Simulation summary

Zr3TaSi2 (Fmm2); r²SCAN+rVV10 (remark: 58% if the elements aren't told apart); surface area fraction of the dominant form on the equilibrium crystal shape: 29 %
TiTa3Nb2 (Cmmm), face: (1 1 0); DFT-PBEsol (remark: 56% if the elements aren't told apart); surface area fraction of the dominant form on the equilibrium crystal shape: 37 %